Simulation summary

- CaHgO2 (R-3m), temperature: 300, mass of: Hg, mass: 112.4: Boltzmann equation in r2SCAN, with Hg's mass set to 112.4 average lattice thermal conductivity at 300 K (BTE, r2SCAN) with the atomic mass of one element changed 18.12 W/(m K), r2SCAN Boltzmann-transport lattice thermal conductivity κl along the best-conducting direction at 300 K after mass substitution on one element 23.20 W/(m K), smallest principal component of the lattice thermal conductivity tensor at 300 K from the Boltzmann transport equation with r²SCAN and a modified mass for one element 15.58 W/(m K), κL,max/κL,min at 300 K (r²SCAN, BTE, mass of one element modified) 1.49, mean phonon thermal conductivity of the isotopically pure crystal at 300 K from the Boltzmann transport equation in r2SCAN, with the mass of one element altered 18.35 W/(m K), mean fractional linewidth ⟨Γ/ω⟩ at T = 300 K from the phonon BTE (r2SCAN, one element assigned a different mass) 2.04 %
- ScV3O9 (No. 11), temperature: 300, mass of: Sc, mass: 138.9: Boltzmann equation in r2SCAN, with Sc's mass set to 138.9 average lattice thermal conductivity at 300 K (BTE, r2SCAN) with the atomic mass of one element changed 3.34 W/(m K), r2SCAN Boltzmann-transport lattice thermal conductivity κl along the best-conducting direction at 300 K after mass substitution on one element 3.98 W/(m K), smallest principal component of the lattice thermal conductivity tensor at 300 K from the Boltzmann transport equation with r²SCAN and a modified mass for one element 2.92 W/(m K), κL,max/κL,min at 300 K (r²SCAN, BTE, mass of one element modified) 1.36, mean phonon thermal conductivity of the isotopically pure crystal at 300 K from the Boltzmann transport equation in r2SCAN, with the mass of one element altered 3.34 W/(m K), mean fractional linewidth ⟨Γ/ω⟩ at T = 300 K from the phonon BTE (r2SCAN, one element assigned a different mass) 2.36 %
- MgZn2Se3 (No. 44), temperature: 300, mass of: Mg, mass: 1.0: Boltzmann equation in r2SCAN+rVV10, with Mg's mass set to 1 average lattice thermal conductivity at 300 K (BTE, r2SCAN) with the atomic mass of one element changed 13.01 W/(m K), r2SCAN Boltzmann-transport lattice thermal conductivity κl along the best-conducting direction at 300 K after mass substitution on one element 14.70 W/(m K), smallest principal component of the lattice thermal conductivity tensor at 300 K from the Boltzmann transport equation with r²SCAN and a modified mass for one element 12.04 W/(m K), κL,max/κL,min at 300 K (r²SCAN, BTE, mass of one element modified) 1.22, mean phonon thermal conductivity of the isotopically pure crystal at 300 K from the Boltzmann transport equation in r2SCAN, with the mass of one element altered 13.66 W/(m K), mean fractional linewidth ⟨Γ/ω⟩ at T = 300 K from the phonon BTE (r2SCAN, one element assigned a different mass) 0.84 %
- CuZn2AlSe4 (No. 121), temperature: 300, mass of: Se, mass: 127.6: Boltzmann equation in r2SCAN, with Se's mass set to 127.6 average lattice thermal conductivity at 300 K (BTE, r2SCAN) with the atomic mass of one element changed 10.32 W/(m K), r2SCAN Boltzmann-transport lattice thermal conductivity κl along the best-conducting direction at 300 K after mass substitution on one element 10.79 W/(m K), smallest principal component of the lattice thermal conductivity tensor at 300 K from the Boltzmann transport equation with r²SCAN and a modified mass for one element 10.08 W/(m K), κL,max/κL,min at 300 K (r²SCAN, BTE, mass of one element modified) 1.07, mean phonon thermal conductivity of the isotopically pure crystal at 300 K from the Boltzmann transport equation in r2SCAN, with the mass of one element altered 10.58 W/(m K), mean fractional linewidth ⟨Γ/ω⟩ at T = 300 K from the phonon BTE (r2SCAN, one element assigned a different mass) 1.16 %
- LiTaTeO6 (No. 146), temperature: 300, mass of: Li, mass: 137.0: Boltzmann equation in r2SCAN, with Li's mass set to 137 average lattice thermal conductivity at 300 K (BTE, r2SCAN) with the atomic mass of one element changed 5.98 W/(m K), r2SCAN Boltzmann-transport lattice thermal conductivity κl along the best-conducting direction at 300 K after mass substitution on one element 7.02 W/(m K), smallest principal component of the lattice thermal conductivity tensor at 300 K from the Boltzmann transport equation with r²SCAN and a modified mass for one element 5.46 W/(m K), κL,max/κL,min at 300 K (r²SCAN, BTE, mass of one element modified) 1.28, mean phonon thermal conductivity of the isotopically pure crystal at 300 K from the Boltzmann transport equation in r2SCAN, with the mass of one element altered 6.11 W/(m K), mean fractional linewidth ⟨Γ/ω⟩ at T = 300 K from the phonon BTE (r2SCAN, one element assigned a different mass) 1.72 %
- monoclinic zinc tungsten oxide, temperature: 300, mass of: O, mass: 8.0: Boltzmann equation in r2SCAN, with O's mass set to 8 average lattice thermal conductivity at 300 K (BTE, r2SCAN) with the atomic mass of one element changed 5.33 W/(m K), r2SCAN Boltzmann-transport lattice thermal conductivity κl along the best-conducting direction at 300 K after mass substitution on one element 8.09 W/(m K), smallest principal component of the lattice thermal conductivity tensor at 300 K from the Boltzmann transport equation with r²SCAN and a modified mass for one element 3.11 W/(m K), κL,max/κL,min at 300 K (r²SCAN, BTE, mass of one element modified) 2.60, mean phonon thermal conductivity of the isotopically pure crystal at 300 K from the Boltzmann transport equation in r2SCAN, with the mass of one element altered 5.38 W/(m K), mean fractional linewidth ⟨Γ/ω⟩ at T = 300 K from the phonon BTE (r2SCAN, one element assigned a different mass) 2.25 %
- Sn7GeO16 (No. 71), temperature: 300, mass of: Ge, mass: 28.1: Boltzmann equation in r2SCAN, with Ge's mass set to 28.1 average lattice thermal conductivity at 300 K (BTE, r2SCAN) with the atomic mass of one element changed 25.38 W/(m K), r2SCAN Boltzmann-transport lattice thermal conductivity κl along the best-conducting direction at 300 K after mass substitution on one element 26.60 W/(m K), smallest principal component of the lattice thermal conductivity tensor at 300 K from the Boltzmann transport equation with r²SCAN and a modified mass for one element 23.86 W/(m K), κL,max/κL,min at 300 K (r²SCAN, BTE, mass of one element modified) 1.11, mean phonon thermal conductivity of the isotopically pure crystal at 300 K from the Boltzmann transport equation in r2SCAN, with the mass of one element altered 26.41 W/(m K), mean fractional linewidth ⟨Γ/ω⟩ at T = 300 K from the phonon BTE (r2SCAN, one element assigned a different mass) 0.80 %
- Sr4Ta2O9 (No. 165), temperature: 300, mass of: Sr, mass: 40.1: Boltzmann equation in r2SCAN, with Sr's mass set to 40.1 average lattice thermal conductivity at 300 K (BTE, r2SCAN) with the atomic mass of one element changed 2.31 W/(m K), r2SCAN Boltzmann-transport lattice thermal conductivity κl along the best-conducting direction at 300 K after mass substitution on one element 2.57 W/(m K), smallest principal component of the lattice thermal conductivity tensor at 300 K from the Boltzmann transport equation with r²SCAN and a modified mass for one element 2.18 W/(m K), κL,max/κL,min at 300 K (r²SCAN, BTE, mass of one element modified) 1.18, mean phonon thermal conductivity of the isotopically pure crystal at 300 K from the Boltzmann transport equation in r2SCAN, with the mass of one element altered 2.33 W/(m K), mean fractional linewidth ⟨Γ/ω⟩ at T = 300 K from the phonon BTE (r2SCAN, one element assigned a different mass) 3.69 %
- CuGaSnS4 (I-4), temperature: 300, mass of: Cu, mass: 107.9: Boltzmann equation in r2SCAN+rVV10, with Cu's mass set to 107.9 average lattice thermal conductivity at 300 K (BTE, r2SCAN) with the atomic mass of one element changed 7.24 W/(m K), r2SCAN Boltzmann-transport lattice thermal conductivity κl along the best-conducting direction at 300 K after mass substitution on one element 8.01 W/(m K), smallest principal component of the lattice thermal conductivity tensor at 300 K from the Boltzmann transport equation with r²SCAN and a modified mass for one element 6.86 W/(m K), κL,max/κL,min at 300 K (r²SCAN, BTE, mass of one element modified) 1.17, mean phonon thermal conductivity of the isotopically pure crystal at 300 K from the Boltzmann transport equation in r2SCAN, with the mass of one element altered 7.40 W/(m K), mean fractional linewidth ⟨Γ/ω⟩ at T = 300 K from the phonon BTE (r2SCAN, one element assigned a different mass) 1.05 %
- CuCd2AlTe4 (No. 121), temperature: 300, grain: 50, mass of: Cd, mass: 200.6: Boltzmann equation in r2SCAN+rVV10, with Cd's mass set to 200.6 average lattice thermal conductivity at 300 K (BTE, r2SCAN) with the atomic mass of one element changed 3.65 W/(m K), r2SCAN Boltzmann-transport lattice thermal conductivity κl along the best-conducting direction at 300 K after mass substitution on one element 3.99 W/(m K), smallest principal component of the lattice thermal conductivity tensor at 300 K from the Boltzmann transport equation with r²SCAN and a modified mass for one element 2.97 W/(m K), κL,max/κL,min at 300 K (r²SCAN, BTE, mass of one element modified) 1.34, mean phonon thermal conductivity of the isotopically pure crystal at 300 K from the Boltzmann transport equation in r2SCAN, with the mass of one element altered 3.70 W/(m K), mean fractional linewidth ⟨Γ/ω⟩ at T = 300 K from the phonon BTE (r2SCAN, one element assigned a different mass) 2.11 %
- Sr3Ge2O7 (No. 139), temperature: 300, mass of: Ge, mass: 47.9: Boltzmann equation in r2SCAN, with Ge's mass set to 47.9 average lattice thermal conductivity at 300 K (BTE, r2SCAN) with the atomic mass of one element changed 8.22 W/(m K), r2SCAN Boltzmann-transport lattice thermal conductivity κl along the best-conducting direction at 300 K after mass substitution on one element 9.64 W/(m K), smallest principal component of the lattice thermal conductivity tensor at 300 K from the Boltzmann transport equation with r²SCAN and a modified mass for one element 5.39 W/(m K), κL,max/κL,min at 300 K (r²SCAN, BTE, mass of one element modified) 1.79, mean phonon thermal conductivity of the isotopically pure crystal at 300 K from the Boltzmann transport equation in r2SCAN, with the mass of one element altered 8.26 W/(m K), mean fractional linewidth ⟨Γ/ω⟩ at T = 300 K from the phonon BTE (r2SCAN, one element assigned a different mass) 2.43 %
- lithium metathiogermanate (Li2GeS3) (No. 36), temperature: 300, mass of: Ge, mass: 28.1: Boltzmann equation in r2SCAN, with Ge's mass set to 28.1 average lattice thermal conductivity at 300 K (BTE, r2SCAN) with the atomic mass of one element changed 6.74 W/(m K), r2SCAN Boltzmann-transport lattice thermal conductivity κl along the best-conducting direction at 300 K after mass substitution on one element 7.92 W/(m K), smallest principal component of the lattice thermal conductivity tensor at 300 K from the Boltzmann transport equation with r²SCAN and a modified mass for one element 5.78 W/(m K), κL,max/κL,min at 300 K (r²SCAN, BTE, mass of one element modified) 1.37, mean phonon thermal conductivity of the isotopically pure crystal at 300 K from the Boltzmann transport equation in r2SCAN, with the mass of one element altered 6.83 W/(m K), mean fractional linewidth ⟨Γ/ω⟩ at T = 300 K from the phonon BTE (r2SCAN, one element assigned a different mass) 1.50 %
- zircon-type LuVO4 (I41/amd), temperature: 300, mass of: O, mass: 4.0: Boltzmann equation in r2SCAN, with O's mass set to 4 average lattice thermal conductivity at 300 K (BTE, r2SCAN) with the atomic mass of one element changed 13.14 W/(m K), r2SCAN Boltzmann-transport lattice thermal conductivity κl along the best-conducting direction at 300 K after mass substitution on one element 15.40 W/(m K), smallest principal component of the lattice thermal conductivity tensor at 300 K from the Boltzmann transport equation with r²SCAN and a modified mass for one element 12.01 W/(m K), κL,max/κL,min at 300 K (r²SCAN, BTE, mass of one element modified) 1.28, mean phonon thermal conductivity of the isotopically pure crystal at 300 K from the Boltzmann transport equation in r2SCAN, with the mass of one element altered 13.14 W/(m K), mean fractional linewidth ⟨Γ/ω⟩ at T = 300 K from the phonon BTE (r2SCAN, one element assigned a different mass) 1.86 %
- MgHgSe2 (No. 122), temperature: 300, mass of: Hg, mass: 69.7: Boltzmann equation in r2SCAN, with Hg's mass set to 69.7 average lattice thermal conductivity at 300 K (BTE, r2SCAN) with the atomic mass of one element changed 1.39 W/(m K), r2SCAN Boltzmann-transport lattice thermal conductivity κl along the best-conducting direction at 300 K after mass substitution on one element 1.42 W/(m K), smallest principal component of the lattice thermal conductivity tensor at 300 K from the Boltzmann transport equation with r²SCAN and a modified mass for one element 1.38 W/(m K), κL,max/κL,min at 300 K (r²SCAN, BTE, mass of one element modified) 1.03, mean phonon thermal conductivity of the isotopically pure crystal at 300 K from the Boltzmann transport equation in r2SCAN, with the mass of one element altered 1.41 W/(m K), mean fractional linewidth ⟨Γ/ω⟩ at T = 300 K from the phonon BTE (r2SCAN, one element assigned a different mass) 3.68 %
- ZnAlAsS (No. 160), temperature: 300, mass of: Zn, mass: 170.0: Boltzmann equation in r2SCAN, with Zn's mass set to 170 average lattice thermal conductivity at 300 K (BTE, r2SCAN) with the atomic mass of one element changed 12.26 W/(m K), r2SCAN Boltzmann-transport lattice thermal conductivity κl along the best-conducting direction at 300 K after mass substitution on one element 13.59 W/(m K), smallest principal component of the lattice thermal conductivity tensor at 300 K from the Boltzmann transport equation with r²SCAN and a modified mass for one element 9.61 W/(m K), κL,max/κL,min at 300 K (r²SCAN, BTE, mass of one element modified) 1.41, mean phonon thermal conductivity of the isotopically pure crystal at 300 K from the Boltzmann transport equation in r2SCAN, with the mass of one element altered 13.17 W/(m K), mean fractional linewidth ⟨Γ/ω⟩ at T = 300 K from the phonon BTE (r2SCAN, one element assigned a different mass) 1.00 %
- MgBeSn2P4 (No. 82), temperature: 300, mass of: Mg, mass: 112.4: Boltzmann equation in r2SCAN, with Mg's mass set to 112.4 average lattice thermal conductivity at 300 K (BTE, r2SCAN) with the atomic mass of one element changed 20.12 W/(m K), r2SCAN Boltzmann-transport lattice thermal conductivity κl along the best-conducting direction at 300 K after mass substitution on one element 20.86 W/(m K), smallest principal component of the lattice thermal conductivity tensor at 300 K from the Boltzmann transport equation with r²SCAN and a modified mass for one element 18.65 W/(m K), κL,max/κL,min at 300 K (r²SCAN, BTE, mass of one element modified) 1.12, mean phonon thermal conductivity of the isotopically pure crystal at 300 K from the Boltzmann transport equation in r2SCAN, with the mass of one element altered 22.72 W/(m K), mean fractional linewidth ⟨Γ/ω⟩ at T = 300 K from the phonon BTE (r2SCAN, one element assigned a different mass) 0.46 %
- Hg2SiSe4 (I-42m), temperature: 300, mass of: Hg, mass: 65.4: Boltzmann equation in r2SCAN, with Hg's mass set to 65.4 average lattice thermal conductivity at 300 K (BTE, r2SCAN) with the atomic mass of one element changed 1.06 W/(m K), r2SCAN Boltzmann-transport lattice thermal conductivity κl along the best-conducting direction at 300 K after mass substitution on one element 1.24 W/(m K), smallest principal component of the lattice thermal conductivity tensor at 300 K from the Boltzmann transport equation with r²SCAN and a modified mass for one element 0.97 W/(m K), κL,max/κL,min at 300 K (r²SCAN, BTE, mass of one element modified) 1.28, mean phonon thermal conductivity of the isotopically pure crystal at 300 K from the Boltzmann transport equation in r2SCAN, with the mass of one element altered 1.07 W/(m K), mean fractional linewidth ⟨Γ/ω⟩ at T = 300 K from the phonon BTE (r2SCAN, one element assigned a different mass) 5.70 %
- MgBe2Te3 (No. 9), temperature: 300, mass of: Mg, mass: 200.6: Boltzmann equation in r2SCAN, with Mg's mass set to 200.6 average lattice thermal conductivity at 300 K (BTE, r2SCAN) with the atomic mass of one element changed 6.24 W/(m K), r2SCAN Boltzmann-transport lattice thermal conductivity κl along the best-conducting direction at 300 K after mass substitution on one element 6.47 W/(m K), smallest principal component of the lattice thermal conductivity tensor at 300 K from the Boltzmann transport equation with r²SCAN and a modified mass for one element 5.97 W/(m K), κL,max/κL,min at 300 K (r²SCAN, BTE, mass of one element modified) 1.09, mean phonon thermal conductivity of the isotopically pure crystal at 300 K from the Boltzmann transport equation in r2SCAN, with the mass of one element altered 6.55 W/(m K), mean fractional linewidth ⟨Γ/ω⟩ at T = 300 K from the phonon BTE (r2SCAN, one element assigned a different mass) 0.75 %
- MgZn2Te3 (Cc), temperature: 300, mass of: Mg, mass: 65.4: Boltzmann equation in r2SCAN, with Mg's mass set to 65.4 average lattice thermal conductivity at 300 K (BTE, r2SCAN) with the atomic mass of one element changed 10.72 W/(m K), r2SCAN Boltzmann-transport lattice thermal conductivity κl along the best-conducting direction at 300 K after mass substitution on one element 11.41 W/(m K), smallest principal component of the lattice thermal conductivity tensor at 300 K from the Boltzmann transport equation with r²SCAN and a modified mass for one element 10.37 W/(m K), κL,max/κL,min at 300 K (r²SCAN, BTE, mass of one element modified) 1.10, mean phonon thermal conductivity of the isotopically pure crystal at 300 K from the Boltzmann transport equation in r2SCAN, with the mass of one element altered 10.98 W/(m K), mean fractional linewidth ⟨Γ/ω⟩ at T = 300 K from the phonon BTE (r2SCAN, one element assigned a different mass) 1.05 %
- Ag2ZnSiS4 (Pc), temperature: 300, mass of: Ag, mass: 24.3: Boltzmann equation in r2SCAN, with Ag's mass set to 24.3 average lattice thermal conductivity at 300 K (BTE, r2SCAN) with the atomic mass of one element changed 1.44 W/(m K), r2SCAN Boltzmann-transport lattice thermal conductivity κl along the best-conducting direction at 300 K after mass substitution on one element 1.58 W/(m K), smallest principal component of the lattice thermal conductivity tensor at 300 K from the Boltzmann transport equation with r²SCAN and a modified mass for one element 1.37 W/(m K), κL,max/κL,min at 300 K (r²SCAN, BTE, mass of one element modified) 1.16, mean phonon thermal conductivity of the isotopically pure crystal at 300 K from the Boltzmann transport equation in r2SCAN, with the mass of one element altered 1.45 W/(m K), mean fractional linewidth ⟨Γ/ω⟩ at T = 300 K from the phonon BTE (r2SCAN, one element assigned a different mass) 5.35 %
- Sc3AlO6 (No. 148), temperature: 300, grain: 20, mass of: Al, mass: 69.7: Boltzmann equation in r2SCAN, with Al's mass set to 69.7 average lattice thermal conductivity at 300 K (BTE, r2SCAN) with the atomic mass of one element changed 15.23 W/(m K), r2SCAN Boltzmann-transport lattice thermal conductivity κl along the best-conducting direction at 300 K after mass substitution on one element 15.72 W/(m K), smallest principal component of the lattice thermal conductivity tensor at 300 K from the Boltzmann transport equation with r²SCAN and a modified mass for one element 14.25 W/(m K), κL,max/κL,min at 300 K (r²SCAN, BTE, mass of one element modified) 1.10, mean phonon thermal conductivity of the isotopically pure crystal at 300 K from the Boltzmann transport equation in r2SCAN, with the mass of one element altered 15.24 W/(m K), mean fractional linewidth ⟨Γ/ω⟩ at T = 300 K from the phonon BTE (r2SCAN, one element assigned a different mass) 1.32 %
- Sc2SiS (No. 166), temperature: 300, grain: 20, mass of: S, mass: 128.0: Boltzmann equation in r2SCAN, with S's mass set to 128 (remark: without scattering by electrons; metallic, and in good metals electrons carry most of the heat; the lattice part leaves out scattering by electrons, so may be too high) average lattice thermal conductivity at 300 K (BTE, r2SCAN) with the atomic mass of one element changed 9.18 W/(m K), r2SCAN Boltzmann-transport lattice thermal conductivity κl along the best-conducting direction at 300 K after mass substitution on one element 9.74 W/(m K), smallest principal component of the lattice thermal conductivity tensor at 300 K from the Boltzmann transport equation with r²SCAN and a modified mass for one element 8.90 W/(m K), κL,max/κL,min at 300 K (r²SCAN, BTE, mass of one element modified) 1.09, mean phonon thermal conductivity of the isotopically pure crystal at 300 K from the Boltzmann transport equation in r2SCAN, with the mass of one element altered 9.39 W/(m K), κL along a at 300 K (BTE, r2SCAN, one element's mass modified) 8.90 W/(m K)
- Li5TaO5 (C2/m), temperature: 300, mass of: Ta, mass: 92.9: Boltzmann equation in r2SCAN, with Ta's mass set to 92.9 average lattice thermal conductivity at 300 K (BTE, r2SCAN) with the atomic mass of one element changed 5.35 W/(m K), r2SCAN Boltzmann-transport lattice thermal conductivity κl along the best-conducting direction at 300 K after mass substitution on one element 7.50 W/(m K), smallest principal component of the lattice thermal conductivity tensor at 300 K from the Boltzmann transport equation with r²SCAN and a modified mass for one element 4.13 W/(m K), κL,max/κL,min at 300 K (r²SCAN, BTE, mass of one element modified) 1.81, mean phonon thermal conductivity of the isotopically pure crystal at 300 K from the Boltzmann transport equation in r2SCAN, with the mass of one element altered 5.39 W/(m K), mean fractional linewidth ⟨Γ/ω⟩ at T = 300 K from the phonon BTE (r2SCAN, one element assigned a different mass) 4.53 %
- Nb3SiN (No. 63), temperature: 300, grain: 20, mass of: N, mass: 92.9: Boltzmann equation in r2SCAN, with N's mass set to 92.9 (remark: without scattering by electrons; metallic, and in good metals electrons carry most of the heat; the lattice part leaves out scattering by electrons, so may be too high) average lattice thermal conductivity at 300 K (BTE, r2SCAN) with the atomic mass of one element changed 13.98 W/(m K), r2SCAN Boltzmann-transport lattice thermal conductivity κl along the best-conducting direction at 300 K after mass substitution on one element 16.38 W/(m K), smallest principal component of the lattice thermal conductivity tensor at 300 K from the Boltzmann transport equation with r²SCAN and a modified mass for one element 10.31 W/(m K), κL,max/κL,min at 300 K (r²SCAN, BTE, mass of one element modified) 1.59, mean phonon thermal conductivity of the isotopically pure crystal at 300 K from the Boltzmann transport equation in r2SCAN, with the mass of one element altered 14.06 W/(m K), κL along a at 300 K (BTE, r2SCAN, one element's mass modified) 16.38 W/(m K)